First-principles data

HSE06 on r²SCAN geometries predicts that an In atom (bonded to 5 O; 2.67 Å from the defect) at interstitial H (charge +1; as a hydroxyl; nearest metals Zn at 2.4 Å, Ga at 2.5 Å, Ga at 2.5 Å, In at 2.7 Å and In at 2.8 Å) in In-Ga-Zn oxide (amorphous, 1:4:1 metal atomic ratio) (remark: such values missed their lab check, which had only other elements; a learned potential made the glass) has an indium-115 quadrupolar coupling C_Q of -94 MHz.
ωB97M-V with measured sublimation enthalpies predicts that the reaction Ru(dmpd)2(g) + 7/9 O3(g) → Ru(s) + 11/6 Hdmpd(g) + 7/6 CO2(g) (Hdmpd: 2,4-dimethyl-1,3-pentadiene, dmpd: 2,4-dimethylpentadienyl) (remark: this method missed its lab check) has a ΔH_rxn(298 K) of -7.65 eV.
transition-state theory on RPBE//r²SCAN+rVV10 gives the etch step (*Ge)2Ge(OH)2 + HF(g) → (*Ge)GeF(OH)2 + *GeH (HF breaking the Ge-Ge back bond; once the site has reacted with 1 H2O) on Ge(100)-(2×1):H with one H per dimer atom (supercell cross-section 1.28 nm²) (remark: r2SCAN+rVV10 missed its lab check on barriers) a log₁₀ of the barrier-crossing rate (s⁻¹ per free site) from the gas phase at 25 °C and 1 Torr of -22.7, a log₁₀ of the barrier-crossing rate (s⁻¹ per free site) from the gas phase at 250 °C and 1 Torr of -11.8, a log₁₀ of the barrier-crossing rate (s⁻¹ per free site) from the gas phase at 600 °C and 1 Torr of -5.9 and a log10 k (k in s⁻¹, reaction from the adsorbed state, 25 °C) of -14.8.
harmonic transition-state theory on optB88-vdW//rev-vdW-DF2 predicts that the elementary step Mo((CH3)3CN)2Cl2* → Mo((CH3)3CN)2Cl* + Cl* on an B-precovered (24.0 nm⁻²) Mo(110) slab (cell cross-section 1.75 nm^2) (remark: the same calculation in rev-vdW-DF2 missed its lab check on clean surfaces' barriers; an adsorbed state may be short-lived; the barrier may be far too high, as the path may not begin at the reactant's lowest pose; the search may have missed a lower arrangement of the layer; no saddle was found on the path; may be too fast, as any rise to the separated fragments isn't counted) has a log10 of the forward rate constant in s⁻¹ at 200 °C of 5.3, a log10 of the forward rate constant in s⁻¹ at 300 °C of 7.1 and a log10 of the forward rate constant in s⁻¹ at 400 °C of 8.4.
rev-vdW-DF2 gives the reaction Cu(hfac)(vtms)* → Cu(CF3C(O)CC(CF3)O)(vtms)* + H* on Cu(111) (hfac: hexafluoroacetylacetonate, vtms: vinyltrimethylsilane, SiC5H12) (remark: this method puts whole depositions too far uphill) a reaction energy with each species adsorbed separately of 0.46 eV.
r2SCAN meta-GGA gives an O atom (bonded to 1 In and 2 Ga; 2.49 Å from the defect) at interstitial H (charge -1; as a hydroxyl; nearest metals Ga at 2.5 Å, Ga at 2.6 Å, In at 2.7 Å, In at 3.2 Å and Ga at 3.2 Å) in amorphous In-Ga oxide (In:Ga = 1:2) (remark: not checked against measurements; a learned potential made the glass; metals trap two of the electrons, and in HSE06 such forms are almost never as stable as charge +1; without the cell's charged background, about 0.2 eV higher per unit of positive charge; with the core hole its sign may differ) an initial-state O 1s core-level binding energy shift relative to the O average in the defect-free film of 0.49 eV and an initial-state O 1s core-level shift (CLS) from the same atom's binding energy in the pristine structure of 0.04 eV.
r2SCAN meta-GGA gives an In atom (bonded to 5 O; 2.75 Å from the defect) at an O vacancy with one H 2.4 Å away (charge -1; as H on metal; the missing O was bonded to 2 In, 1 Ga and 1 Zn; the metals nearest to the vacant site are In at 1.7 Å, Ga at 1.9 Å, Zn at 2.3 Å, In at 2.6 Å and Zn at 3.4 Å) in In-Ga-Zn oxide (amorphous, 1:3:6 metal atomic ratio) (remark: not checked against measurements; a learned potential made the glass; it may ionize in a larger cell; metals trap two of the electrons, and in HSE06 such forms are almost never as stable as charge +1; without the cell's charged background, about 0.2 eV higher per unit of positive charge; with the core hole its sign may differ) an initial-state In 1s core-level binding energy shift relative to the In average in the defect-free film of -0.29 eV and an initial-state In 1s core-level shift (CLS) from the same atom's binding energy in the pristine structure of -0.23 eV.
r2SCAN meta-GGA predicts that substitutional Ti on the Hf site adjacent to the O vacancy in zircon-type HfSiO4 (in the q = +2 charge state) has a Bader partial charge q on one oxygen atom lying 3.9 Å from the defect center of -1.45 e and a Bader partial charge q on one oxygen atom lying 5.2 Å from the defect center of -1.61 e.
r²SCAN on r²SCAN+rVV10 geometries gives an unsupported 6-cation-layer Hf0.5Zr0.5O2 (101) slab cleaved from the tetragonal P42/nmc phase (indexed on a 3.6 × 3.6 × 5.2 Å cell, Hf and Zr in alternate planes, with 2 H2O taken up on each face, doped with 1 Sr for Hf and 1 O vacancy per 45 Å² cell, dopants in the outermost cation layer at the face with the higher vacuum level before doping) (remark: not checked against measurements; sensitive to the arrangement of H) a doping-induced change in the vacuum-level step (face with the higher undoped vacuum level minus face with the lower) of -1.69 eV.
r²SCAN molecular dynamics predicts that the recoil ejection of Si from the surface of bare NiSi(010), in the setting Pnma, whose b is the shortest axis (kick 25° from the outward normal at a random open azimuth to the Si atom, which has 4 Si-Ni and 1 Si-Si bonds to the surface and lies 0.01 Å below the highest atom, 1.13 nm² cell at 0 K, one trajectory after a recoil of 9.137 eV) has a F_restoring on Si at t = 8.03 fs of 1.33 eV/Å, a F_restoring on Si at t = 15.21 fs of 1.85 eV/Å, a F_restoring on Si at t = 22.84 fs of 2.44 eV/Å, a F_restoring on Si at t = 31.05 fs of 2.73 eV/Å, a F_restoring on Si at t = 41.58 fs of 2.17 eV/Å and a F_restoring on Si at t = 54.81 fs of 1.57 eV/Å.
PBEsol on HSE06 geometries gives substitutional C on the Al site adjacent to substitutional C on the O site in corundum (Al2O3) (charge 0, spin 1/2, about C1 symmetry, nucleus: Al with 5 O at 1.84 to 2.00 Å and 1 C at 2.06 Å, 2.06 Å from the atom with the most spin) a quadrupole coupling constant C_Q(²⁷Al) of -2.88 MHz and a net spin within the atom's Voronoi cell of 0.044 electrons.
LAK on r²SCAN geometries gives an O atom (bonded to 1 In, 1 Ga and 1 Zn; 2.58 Å from the defect) at interstitial H (charge -1; as H on metal; nearest metals Ga at 1.8 Å, In at 1.9 Å, Ga at 2.6 Å, In at 2.8 Å and Zn at 3.5 Å) in amorphous InGaZnO4 (cooled at 3 K/ps) (remark: such values missed their lab check; a learned potential made the glass; usually not the lowest form at this charge; includes a lasting rearrangement of the glass) a ¹⁷O C_Q of 4.41 MHz.
r2SCAN meta-GGA gives Mo substituting for Si at the Σ5 (310)[001] symmetric tilt grain boundary in fluorite NiSi2 (one solute atom per 0.92 nm²) (remark: not checked against measurements; the solute relaxes over 1 Å off that site) a segregation energy from its most stable form, off the lattice sites beside an empty Si site, in bulk NiSi2 (negative if bound) (most stable site) of -0.53 eV.
rev-vdW-DF2 predicts that the elementary step Rh(CH2CHCH2)(CO)2* → Rh(CO)2* + CH2CHCH2* over the Al/Rh termination of RhAl(110) after deposition of 15.8 Al atoms per nm² (cell cross-section 1.01 nm^2) (remark: this method missed its lab check on clean surfaces' barriers; the surface itself rearranges; DFT didn't follow the whole path; the saddle is mainly another motion than the bond's breaking) has an activation barrier relative to the adsorbed reactant of 0.26 eV and an apparent activation barrier, referenced to the gas-phase reactant of -1.77 eV.
G0W0@ωB97X-D3(BJ)//ωB97X-D3(BJ) predicts that gaseous BBr3(OMe2) (name: tribromo(dimethyl ether)boron) has a binding energy of occupied level 13, counted from the highest, with levels of like energy grouped of 19.4 eV.
r²SCAN molecular dynamics gives the recoil ejection of SiF2 from the surface of rearranged form of amorphous Si3N4 with NH2 and NH, then modified (added HF: 6.9 per nm²) (kick along the outward normal to the group SiF2 as a whole, which has 2 Si-N bonds to the surface and whose Si lies 3.41 Å below the highest atom, 1.16 nm² cell at 0 K, one trajectory after a recoil of 14.59 eV, the departing fragment being the kicked atoms with any ligands that hung on them, less any that have broken away) (remark: a learned potential made the glass) an out-of-plane kinetic energy of the departing fragment at 8.26 fs of 12.18 eV, an out-of-plane kinetic energy of the departing fragment at 17.06 fs of 8.45 eV, an out-of-plane kinetic energy of the departing fragment at 29.06 fs of 4.60 eV, an out-of-plane kinetic energy of the departing fragment at 47.06 fs of 1.50 eV, an out-of-plane kinetic energy of the departing fragment at 79.44 fs of 0.52 eV and an out-of-plane kinetic energy of the departing fragment at 120.56 fs of 0.55 eV.
r²SCAN-D4/SMD//B3LYP-D4 predicts that the cleavage of the Ge–Si bond by aqueous OH⁻ in the GeH2(SiH3)-SiH3 cluster model of SiGe (adduct-free direct pathway, 1 M etchant, 2 added explicit waters) (remark: this method missed its lab check; ωB97M-V's barriers for Ge and SiGe are far above those from measured etch rates) has a ΔG‡ at 25 °C (maximum rise in G from the reactants or any prior minimum) of 103.3 kJ mol⁻¹ and a per-bond log10 TST rate (rate in s⁻¹) for 1 M etchant at T = 25 °C of -5.3.
r²SCAN+rVV10 gives pyridine adsorbed on fluorinated wurtzite ZnO(0001), with 5.6 bridging F per nm² (coverage 0.92 per nm², intact) (remark: the slab has an unscreened polarization field; a bond of the surface opens) an E_def,surf of 0.37 eV, a deformation energy of the adsorbate of 0.02 eV, a ΔE_int of the deformed adsorbate and slab of -1.96 eV and a nonlocal vdW term of the adsorption energy of -0.34 eV.
transition-state theory on RPBE with PBEsol's prefactor predicts that an isolated Fe adatom at the A step of stepped Hf(0001) (square microfacet) (remark: the same calculation in r2SCAN+rVV10 missed its lab check on barriers; the program warned about an electronic state; functionals disagree on its spin; the slab's magnetism may be an artefact) has a hop frequency per pathway along the bottom of the step at 25 °C of 2.4 s⁻¹, a hop frequency per pathway along the bottom of the step at 100 °C of 720 s⁻¹, a hop frequency per pathway along the bottom of the step at 250 °C of 470000 s⁻¹ and a hop frequency per pathway along the bottom of the step at 400 °C of 1.7e+07 s⁻¹.
r2SCAN meta-GGA gives Zn-doped antipolar orthorhombic Pbca ZrO2 with 3.12% Zn on the cation sites and 1.56% charge-compensating O vacancies on the O sites (polar-phase (001) in-plane lattice, ε_∥ = +2%, this phase in its lowest-energy epitaxial orientation, single quasirandom Zr31ZnO63 supercell) (remark: not checked against measurements) a relative energy with respect to the ferroelectric Pca2_1 film of -9.9 meV per formula unit.
PW6B95-D3(BJ)//ωB97X-D3(BJ) gives the gas-phase protolysis Ti(N(CH3)2)2Cl2 + N2H4 → Ti(N(CH3)2)(NH2NH)Cl2 + HN(CH3)2 (remark: the same calculation in ωB97M-V missed its lab check on activation energies) a ΔH‡(298 K) relative to separated reactants on the singlet surface of 19.7 kJ mol⁻¹.
ωB97X-D3(BJ) gives the product complex of the gas-phase abstraction Pt(MeCp)(CH3)3 + O → Pt(MeCp)(CH2)(CH3)2 + OH (spin multiplicity 3) an entropy change from the isolated reactants at 298 K and 1 bar of -107.8 J/(mol K), an overall charge on the first reactant's atoms by Hirshfeld (stockholder) partitioning of 0.20 e and a summed atomic spin populations Σρ_spin of the reactant 1 fragment of 1.02.
r²SCAN+rVV10 predicts that a free-standing (001) slab of monoclinic (P21/c) Hf0.5Zr0.5O2 with 6 cation layers (Hf planes alternating with Zr planes, H2O coverage: 3 per 27 Å² cell on each face) (remark: not checked against measurements; some molecules are loosely bound and turn easily; sensitive to the arrangement of H; the k-mesh can miss a band edge) has a bulk-based electron affinity of the surface with the higher vacuum level of 2.80 eV and an electron affinity from the bulk CBM at the surface with the lower vacuum level of 1.65 eV.
DFT (PBEsol) gives the band of the symmetric Si-C stretch of CH3 bonded to Si (mixed with the symmetric Si-O stretch of O bonded to two Si; one mode per cell) at the reacting site after the step O-H* + SiMe3(NMe2) → O-SiMe3* + HNMe2 on Si(111) with a full monolayer of OH groups in on-top sites (supercell cross-section 1.2 nm²) (remark: not checked against measurements; an idealized termination; the product may have lower forms; rough, from few k-points) an IR band intensity per simulation cell (sum over both field directions parallel to the surface) of 0.5 km/mol.
harmonic transition-state theory on RPBE//rev-vdW-DF2 predicts that the reaction SiH3CH3* → SiH2CH3* + H* on Co/Si-terminated CoSi(100) precovered with 20.5 Co per nm² (1.17 nm² cell) (remark: an adsorbed state may be short-lived; only an estimate, as no saddle converged; may be too fast, as any rise to the separated fragments isn't counted) has a log10 of the site-normalized backward rate constant in s⁻¹ at unit coverages, 300 °C of 5.8.
LAK on r²SCAN geometries predicts that an O atom (bonded to 4 In; 2.95 Å from the defect) at an O vacancy (charge 0; the missing O was bonded to 3 In; nearest metals In at 1.8 Å, In at 1.9 Å, In at 2.2 Å, Zn at 3.4 Å and Zn at 3.5 Å) in amorphous InZnO_x (In/Zn = 5/1) (remark: such values missed their lab check; a learned potential made the glass; it may ionize in a larger cell; includes a lasting rearrangement of the glass) has a ¹⁷O C_Q of -2.73 MHz.
r2SCAN meta-GGA gives an O atom (bonded to 4 In; 3.61 Å from the defect) at an O vacancy holding one H (charge +1; as H on metal; the missing O was bonded to 3 In; nearest metals In at 2.1 Å, In at 2.3 Å, In at 2.5 Å, In at 3.1 Å and In at 3.2 Å) in In-Ga-Zn oxide (amorphous, 4:1:1 metal atomic ratio) (remark: such values missed their lab check; a learned potential made the glass) a ¹⁷O C_Q of -2.36 MHz and a η (EFG) of 0.77.
r²SCAN ΔSCF on HSE06 geometries predicts that an O atom (bonded to 3 Si at 1.74 to 1.81 Å; 4.7 Å from the defect's centre; 5.6 Å into the amorphous SiO2 from the interface at the C face (000-1) of 4H-SiC) at an O vacancy (charge +2; 2.5 Å into the amorphous SiO2 from the interface at the C face (000-1) of 4H-SiC) in a stack of SiO2 on the basal planes of 4H-SiC (remark: atoms' shifts narrowly missed their lab check; one small model of the interface; atoms move off their sites; not converged with the cell's size) has a defect-induced shift in the O 1s binding energy of the same atom of 2.99 eV.
rev-vdW-DF2 gives HI adsorbed on (112)-oriented, Si-terminated tetragonal WSi2 after prior adsorption of 4.8 Cl atoms/nm² (cell cross-section 1.24 nm^2) a net QTAIM charge on the adsorbate of 0.06 e, a work function change upon adsorption, ΔΦ of -0.10 eV and a maximum harmonic vibrational wavenumber of the adsorbate of 2106 cm^-1.
RPBE predicts that grain boundary diffusion of Hf along the Σ5 (210)[001] symmetric tilt grain boundary in fcc Ir (remark: the same calculation in r2SCAN missed its lab check) has a vacancy-mediated migration barrier of substitutional Hf on Ir sites along [001], as an Hf–vacancy pair of 2.26 eV, a vacancy-mediated migration barrier of substitutional Hf on Ir sites along [1-20], as an Hf–vacancy pair of 2.86 eV and a hafnium interstitial or interstitialcy migration barrier in the [001] direction of 2.45 eV.
HISS predicts that interstitial H near the interface of HfO2/SiO2 on Si(110) (3.4 Å into the Si from interface 1, the upper (110) face of Si against SiO2, bonded to 2 Si at charge +1, bonded to 1 Si at charge -1, Fermi level at the VBM of Si, against H2 molecules) (remark: one site in one model; not checked against measurements) has an E_f (q = +1) of 0.58 eV and an E_f (q = 0) of 1.68 eV.
RPBE//r²SCAN+rVV10 predicts that the reaction O-H* + O-Zr(NEtMe)3* → (O)2Zr(NEtMe)2* + HNEtMe (later ligand exchange; following O-H* + Zr(NEtMe)4 → O-Zr(NEtMe)3* + HNEtMe; the grafted Zr is bonded to one O and one OH of the surface) on hydroxylated hexagonal La2O3(0001), with 10.0 OH per nm² (1.20 nm² cell) (remark: not checked against measurements) has a reaction energy to the separated products of -0.93 eV, a reaction energy to infinitely separated products (best site among those sampled) of -0.89 eV, a ΔE_rxn (adsorbed products, before desorption) of -0.38 eV and an E_des of the gaseous product of -0.55 eV.